Calculated properties

polar orthorhombic (Pca21) HfO2, clamped to the polar phase's (001) plane at -2% biaxial strain, in its own lowest orientation; PBEsol (remark: not checked against measurements); energy above the polar Pca2_1 film: -22.9 meV per formula unit